Simulation summary

crystal, symmetry, theory, result
CaIr₂SiGe, "I4mm, no. 107", DFT (PBEsol), "stiffness matrix element C33 222.5 GPa; stiffness matrix element C44 73.36 GPa; direction-averaged ω_p 4.350 eV; ab-plane unscreened plasma frequency 3.969 eV; bare c-axis plasma frequency ω_p,c 5.027 eV; directionally averaged resistivity–mean free path product 17.78 10⁻¹⁶ Ω m²"
CaNi₂InZn₂, "P3̄m1, no. 164", vdW-DF2, stiffness matrix element C33 48.12 GPa; stiffness matrix element C44 22.47 GPa; polycrystalline Poisson's ratio ν (Hill average) 0.347; longitudinal wave speed c_L in a polycrystal 3.652 km/s; transverse sound velocity v_t of the polycrystalline aggregate 1.766 km/s; Debye temperature from elastic constants 219.8 K
ordered Ta₀.₅Nb₀.₅Ru₂Ir, "I4/mmm, no. 139", DFT (PBEsol), stiffness matrix element C33 451.8 GPa; stiffness matrix element C44 230.2 GPa; polycrystalline Poisson's ratio ν (Hill average) 0.275; longitudinal wave speed c_L in a polycrystal 5.962 km/s; transverse sound velocity v_t of the polycrystalline aggregate 3.324 km/s; Debye temperature from elastic constants 452.9 K
ordered Rb₂S₀.₅Se₀.₅, "P4/mmm, no. 123", DFT (PBEsol), stiffness matrix element C33 29.38 GPa; stiffness matrix element C44 6.47 GPa; polycrystalline Poisson's ratio ν (Hill average) 0.303; longitudinal wave speed c_L in a polycrystal 2.906 km/s; transverse sound velocity v_t of the polycrystalline aggregate 1.546 km/s; Debye temperature from elastic constants 150.7 K
Al3AsSb2, P-3m1, DFT (PBEsol), stiffness matrix element C33 111.7 GPa; stiffness matrix element C44 39.56 GPa; polycrystalline Poisson's ratio ν (Hill average) 0.334; longitudinal wave speed c_L in a polycrystal 4.619 km/s; transverse sound velocity v_t of the polycrystalline aggregate 2.308 km/s; Debye temperature from elastic constants 277.7 K
YPd5Sn, P4/mmm, DFT (PBEsol), stiffness matrix element C33 190.4 GPa; stiffness matrix element C44 69.10 GPa; polycrystalline Poisson's ratio ν (Hill average) 0.339; longitudinal wave speed c_L in a polycrystal 4.604 km/s; transverse sound velocity v_t of the polycrystalline aggregate 2.272 km/s; Debye temperature from elastic constants 292.3 K
Mo4GaGeC2, P-6m2, DFT (PBEsol), stiffness matrix element C33 337.3 GPa; stiffness matrix element C44 130.7 GPa; polycrystalline Poisson's ratio ν (Hill average) 0.297; longitudinal wave speed c_L in a polycrystal 6.368 km/s; transverse sound velocity v_t of the polycrystalline aggregate 3.422 km/s; Debye temperature from elastic constants 483.4 K
Ga₂AlN₂P, "P3m1, no. 156", hybrid DFT (HSE06), stiffness matrix element C33 316.9 GPa; stiffness matrix element C44 66.04 GPa; polycrystalline Poisson's ratio ν (Hill average) 0.274; empirical-model Hv 11.50 GPa; longitudinal wave speed c_L in a polycrystal 7.346 km/s; transverse sound velocity v_t of the polycrystalline aggregate 4.101 km/s
RbBC, "P6₃/mmc, no. 194", DFT (PBEsol), stiffness matrix element C33 244.8 GPa; stiffness matrix element C44 48.28 GPa; polycrystalline Poisson's ratio ν (Hill average) 0.188; longitudinal wave speed c_L in a polycrystal 7.250 km/s; transverse sound velocity v_t of the polycrystalline aggregate 4.494 km/s; Debye temperature from elastic constants 635.0 K
Y₂RuNi₃, "R3̄m, no. 166", DFT (PBEsol), stiffness matrix element C33 235.7 GPa; stiffness matrix element C44 51.20 GPa; polycrystalline Poisson's ratio ν (Hill average) 0.341; longitudinal wave speed c_L in a polycrystal 5.115 km/s; transverse sound velocity v_t of the polycrystalline aggregate 2.511 km/s; Debye temperature from elastic constants 337.9 K
TaRu₃Al₂, "P4/mmm, no. 123", hybrid DFT (HSE06), stiffness matrix element C33 440.5 GPa; stiffness matrix element C44 112.7 GPa; polycrystalline Poisson's ratio ν (Hill average) 0.265; longitudinal wave speed c_L in a polycrystal 6.308 km/s; transverse sound velocity v_t of the polycrystalline aggregate 3.569 km/s; Debye temperature from elastic constants 489.7 K
ZrNi₂P₂, "P3̄m1, no. 164", DFT (PBEsol), "stiffness matrix element C33 279.4 GPa; stiffness matrix element C44 80.62 GPa; direction-averaged ω_p 5.183 eV; ab-plane unscreened plasma frequency 4.969 eV; bare c-axis plasma frequency ω_p,c 5.587 eV; directionally averaged resistivity–mean free path product 8.682 10⁻¹⁶ Ω m²"
YScCS, "P6₃mc, no. 186", DFT (PBEsol), stiffness matrix element C33 256.0 GPa; stiffness matrix element C44 85.29 GPa; polycrystalline Poisson's ratio ν (Hill average) 0.222; longitudinal wave speed c_L in a polycrystal 7.254 km/s; transverse sound velocity v_t of the polycrystalline aggregate 4.336 km/s; Debye temperature from elastic constants 558.8 K
LuScAs₂O₈, "I4̄m2, no. 119", DFT (PBEsol), stiffness matrix element C33 348.1 GPa; stiffness matrix element C44 74.97 GPa; polycrystalline Poisson's ratio ν (Hill average) 0.303; longitudinal wave speed c_L in a polycrystal 6.460 km/s; transverse sound velocity v_t of the polycrystalline aggregate 3.437 km/s; Debye temperature from elastic constants 498.8 K
strontium hexafluorotitanate (SrTiF₆), "R3̄m, no. 166", PBEsol+U, stiffness matrix element C33 119.8 GPa; stiffness matrix element C44 17.36 GPa; polycrystalline Poisson's ratio ν (Hill average) 0.398; longitudinal wave speed c_L in a polycrystal 4.496 km/s; transverse sound velocity v_t of the polycrystalline aggregate 1.853 km/s; Debye temperature from elastic constants 266.0 K
Ba2AgCuAs2, P-6m2, DFT (PBEsol), stiffness matrix element C33 74.46 GPa; stiffness matrix element C44 32.06 GPa; polycrystalline Poisson's ratio ν (Hill average) 0.251; longitudinal wave speed c_L in a polycrystal 3.934 km/s; transverse sound velocity v_t of the polycrystalline aggregate 2.267 km/s; Debye temperature from elastic constants 254.5 K
Ca2AuZn3, R-3m, DFT (PBEsol), "stiffness matrix element C33 111.8 GPa; stiffness matrix element C44 31.18 GPa; direction-averaged ω_p 5.922 eV; ab-plane unscreened plasma frequency 6.016 eV; bare c-axis plasma frequency ω_p,c 5.729 eV; directionally averaged resistivity–mean free path product 10.99 10⁻¹⁶ Ω m²"
RuW₂AlN₄, "P3m1, no. 156", DFT (PBEsol), stiffness matrix element C33 565.1 GPa; stiffness matrix element C44 67.21 GPa; polycrystalline Poisson's ratio ν (Hill average) 0.385; longitudinal wave speed c_L in a polycrystal 5.894 km/s; transverse sound velocity v_t of the polycrystalline aggregate 2.546 km/s; Debye temperature from elastic constants 382.4 K
ordered TiTa₀.₅Nb₁.₅, "P3m1, no. 156", DFT (PBEsol), "stiffness matrix element C33 246.9 GPa; stiffness matrix element C44 44.81 GPa; direction-averaged ω_p 4.951 eV; ab-plane unscreened plasma frequency 4.434 eV; bare c-axis plasma frequency ω_p,c 5.848 eV; directionally averaged resistivity–mean free path product 7.262 10⁻¹⁶ Ω m²"
SrRhGa, P4/nmm, DFT (PBEsol), "stiffness matrix element C33 40.87 GPa; stiffness matrix element C44 23.48 GPa; direction-averaged ω_p 1.825 eV; ab-plane unscreened plasma frequency 1.767 eV; bare c-axis plasma frequency ω_p,c 1.937 eV; directionally averaged resistivity–mean free path product 49.08 10⁻¹⁶ Ω m²"
CaYZn2Ge2, P-3m1, DFT (r2SCAN), stiffness matrix element C33 90.11 GPa; stiffness matrix element C44 39.57 GPa; polycrystalline Poisson's ratio ν (Hill average) 0.211; longitudinal wave speed c_L in a polycrystal 5.033 km/s; transverse sound velocity v_t of the polycrystalline aggregate 3.046 km/s; Debye temperature from elastic constants 363.3 K
CaZrIr, P4/nmm, DFT (PBEsol), "stiffness matrix element C33 86.27 GPa; stiffness matrix element C44 8.12 GPa; direction-averaged ω_p 3.469 eV; ab-plane unscreened plasma frequency 4.001 eV; bare c-axis plasma frequency ω_p,c 2.022 eV; directionally averaged resistivity–mean free path product 13.32 10⁻¹⁶ Ω m²"
chalcopyrite BeSiAs₂, "I4̄2d, no. 122", DFT (r2SCAN), stiffness matrix element C33 149.3 GPa; stiffness matrix element C44 77.74 GPa; polycrystalline Poisson's ratio ν (Hill average) 0.198; longitudinal wave speed c_L in a polycrystal 6.430 km/s; transverse sound velocity v_t of the polycrystalline aggregate 3.947 km/s; Debye temperature from elastic constants 486.3 K
KAgHfF₆, "P312, no. 149", DFT (PBEsol), stiffness matrix element C33 19.43 GPa; stiffness matrix element C44 10.10 GPa; polycrystalline Poisson's ratio ν (Hill average) 0.343; longitudinal wave speed c_L in a polycrystal 2.717 km/s; transverse sound velocity v_t of the polycrystalline aggregate 1.328 km/s; Debye temperature from elastic constants 167.8 K
SrFePtP₂, "I4̄m2, no. 119", DFT (PBEsol), stiffness matrix element C33 107.5 GPa; stiffness matrix element C44 28.13 GPa; polycrystalline Poisson's ratio ν (Hill average) 0.300; longitudinal wave speed c_L in a polycrystal 4.542 km/s; transverse sound velocity v_t of the polycrystalline aggregate 2.429 km/s; Debye temperature from elastic constants 312.1 K
CaYAu₂Ge₂, "P3̄m1, no. 164", DFT (PBEsol), stiffness matrix element C33 71.33 GPa; stiffness matrix element C44 39.40 GPa; polycrystalline Poisson's ratio ν (Hill average) 0.269; longitudinal wave speed c_L in a polycrystal 3.841 km/s; transverse sound velocity v_t of the polycrystalline aggregate 2.160 km/s; Debye temperature from elastic constants 259.7 K
Sn2Si7C, R3m, DFT (PBEsol), stiffness matrix element C33 186.4 GPa; stiffness matrix element C44 41.28 GPa; polycrystalline Poisson's ratio ν (Hill average) 0.270; empirical-model Hv 7.075 GPa; longitudinal wave speed c_L in a polycrystal 6.397 km/s; transverse sound velocity v_t of the polycrystalline aggregate 3.593 km/s
W2TiSiC4, P3m1, HISS, stiffness matrix element C33 385.5 GPa; stiffness matrix element C44 53.45 GPa; polycrystalline Poisson's ratio ν (Hill average) 0.363; longitudinal wave speed c_L in a polycrystal 6.267 km/s; transverse sound velocity v_t of the polycrystalline aggregate 2.906 km/s; Debye temperature from elastic constants 426.0 K
CsLi2ScBr6, R-3, DFT (PBEsol), stiffness matrix element C33 22.22 GPa; stiffness matrix element C44 4.34 GPa; polycrystalline Poisson's ratio ν (Hill average) 0.280; longitudinal wave speed c_L in a polycrystal 2.613 km/s; transverse sound velocity v_t of the polycrystalline aggregate 1.444 km/s; Debye temperature from elastic constants 149.2 K
ScV2Al4, I4/mmm, DFT (PBEsol), stiffness matrix element C33 253.5 GPa; stiffness matrix element C44 96.02 GPa; polycrystalline Poisson's ratio ν (Hill average) 0.212; longitudinal wave speed c_L in a polycrystal 7.904 km/s; transverse sound velocity v_t of the polycrystalline aggregate 4.777 km/s; Debye temperature from elastic constants 628.3 K
Zn₃S₂Te, "I4̄m2, no. 119", DFT (LDA), stiffness matrix element C33 108.5 GPa; stiffness matrix element C44 39.89 GPa; polycrystalline Poisson's ratio ν (Hill average) 0.343; longitudinal wave speed c_L in a polycrystal 4.909 km/s; transverse sound velocity v_t of the polycrystalline aggregate 2.403 km/s; Debye temperature from elastic constants 291.1 K
La₂Pd₂GeAs, "P6̄m2, no. 187", DFT (PBEsol), stiffness matrix element C33 105.4 GPa; stiffness matrix element C44 37.06 GPa; polycrystalline Poisson's ratio ν (Hill average) 0.340; longitudinal wave speed c_L in a polycrystal 4.241 km/s; transverse sound velocity v_t of the polycrystalline aggregate 2.091 km/s; Debye temperature from elastic constants 249.4 K